Computed values

Mg2PdSn2, slab model of the (101) surface, thickness ≈ 9 Å, indices referred to the ordered cell, Cd substituted for the outermost Mg
functional: optB88-vdW
vacuum work function: 4.07 eV

BiIn3Sb2Te9 (P1), neutral Bi-on-In antisite (site 3 of 3), 30-atom cell, from the pure elements
functional: OFR2
remark: doubtful: it includes the strain energy of another functional's geometry
ΔE_f: 0.26 eV

MgV2O4 (I41/amd), Nb at the Mg position, substitution level 1/4
functional: HSE06 hybrid DFT
remark: not the ground state
cell spin magnetic moment: 19 Bohr magnetons
maximum local spin moment: 1.872 Bohr magnetons

spinel ZnGa2O4 (Fd-3m), Hf substituting for Zn, 1 in 8
functional: MACE-MPA-0 (machine-learned potential)
substitutional energy: -3.47 eV

Ti3TaN (Pm-3m), neutral Ta vacancy, 40-atom cell, from the pure elements
functional: DFT (PBEsol)
ΔE_f: 2.07 eV

cesium strontium trifluoride (P4/mbm), neutral F vacancy (2-fold site), cell size N_atoms = 30
functional: r2SCAN meta-GGA
cell spin magnetic moment: 1 Bohr magnetons
maximum local spin moment: 0.029 Bohr magnetons

Au2AgPd7Sn2 (Cm)
functional: HSE06 hybrid DFT
near-Fermi-level density of states (DOS, window half-width ≈ 0.4 eV): 0.298 states/eV per atom

Ba2V3O9 (P21), Br at the vanadium position (site 2 of 3), substitution level 1/6
functional: DFT (PBEsol)
calculated highest occupied to lowest unoccupied eigenvalue gap: 0.561 eV

ZrIrCuAl (110) surface (F-43m), t_film = 8.9 Å
functional: DFT-LDA
remark: doubtful: it includes the strain energy of another functional's geometry
γ_surf: 2.07 J m⁻²

Mg5Hf3 (P4/mmm)
functional: DFT (PBEsol)
near-Fermi-level density of states (DOS, window half-width ≈ 0.2 eV): 0.653 states/eV per atom

BiAlTe3 (P21/m)
functional: HSE06 hybrid DFT
calculated E_g^dir: 0.672 eV

ordered W0.25Mo0.75Se0.75Te1.25 (P1), neutral Te vacancy (site 5 of 5), relative to the pure elements, supercell of 24 atoms
functional: r²SCAN+rVV10
ΔE_f: 2.82 eV

La2GeI2 (R-3m), As substituting for Ge, 1 in 7
functional: r²SCAN+D3(BJ)
lattice constant a: 4.456 Å
c lattice constant: 32.62 Å
average nearest-neighbor distance at the 6-coordinate dopant site: 3.093 Å
ΔV/V (per-atom volumes): -0.721 %

HfPt8 (C2/m)
functional: MACE-MPA-0 (machine-learned potential)
average volume per atom: 16.0 Å^3/atom

CdZn7S7Se (Pm), neutral S vacancy (site 7 of 7), 32-atom cell, from the pure elements
functional: DFT (PBEsol)
ΔE_f: 3.61 eV

NbWCo10Pt2Al2 (Imm2)
functional: r2SCAN meta-GGA
density: 11.06 g/cm³
mean nearest-neighbor separation: 2.477 Å
lattice constant a: 5.448 Å
length of lattice vector b: 8.289 Å
c lattice constant: 8.709 Å
average distance between Nb and its 12 nearest neighbours: 2.627 Å

CrPt6Au (P4/mmm), Ga at the Pt position (next to 4 Au and 8 Pt), substitution level 1/24
functional: r2SCAN meta-GGA
lattice constant a: 3.928 Å
c lattice constant: 7.908 Å
average nearest-neighbor distance at the 12-coordinate dopant site: 2.808 Å
ΔV/V (per-atom volumes): -0.139 %

Ti2VN3 (010) surface (P21/m), t_film = 7.4 Å
functional: DFT (PBEsol)
γ_surf: 2.84 J m⁻²

Al2GaTe3 (C2/m)
functional: r2SCAN meta-GGA
formation energy from the elements: -0.25 eV atom⁻¹

ordered Sr2Pd3ZnAl3.5Ga0.5 (I-42m)
functional: PET-OMat-S (machine-learned potential)
transverse sound velocity v_t of the polycrystalline aggregate: 1.674 km s⁻¹
Debye temperature from elastic wave velocities: 205.5 K

TiGeO4 (I-4m2), (100) surface, 7.4 Å film
functional: HSE06 hybrid DFT
γ_surf: 0.80 J m⁻²

Fe7Co (P-6m2)
functional: EAM (force field)
bulk modulus B: 114 GPa

Ni2In3 (P-3m1), Ru at the In position (11-fold site), substitution level 1/18
functional: r²SCAN+rVV10
substitutional energy: 1.74 eV

MnCo2Al3 (110) surface (P4/mmm), t_film = 4.0 Å
functional: DFT (PBEsol)
total magnetic moment per atom: 0.54 μB per atom

ordered Mg0.25Zn0.75Se0.75Te0.25 (11-20) surface (R3m), t_film = 8.2 Å
functional: HSE06 hybrid DFT
calculated VBM–CBM gap: 2.84 eV

R-phase bismuth iron oxide, Sr at the Bi position, substitution level 1/8
functional: r2SCAN meta-GGA
substitutional energy: -3.50 eV

2H-NbS2 (P63/mmc), Gd substituting for Nb, 1 in 8
functional: MS-B86bl
remark: doubtful: it includes the strain energy of another functional's geometry
substitutional energy: 0.12 eV

HfV3In2C2 (11-20) surface (P3m1), t_film = 7.6 Å
functional: DFT (PBEsol)
vacuum work function: 3.71 eV

IrNi14Ga (Amm2)
functional: DFT (PBEsol)
lattice constant a: 8.109 Å
length of lattice vector b: 4.966 Å
c lattice constant: 8.620 Å

Rb6Tl3As2P (C2)
functional: DFT (PBEsol)
formation energy from the elements: -0.24 eV atom⁻¹

HfTi2GeO8 (Cm), Bi substituting for Ti (5-fold site), 1 in 6
functional: r²SCAN-L
remark: doubtful: it includes the strain energy of another functional's geometry
substitutional energy: 7.42 eV

CdHg2SSe2 (Cmc21), (100) surface, 19.2 Å film
functional: HISS
E_vac − E_CBM: 4.86 eV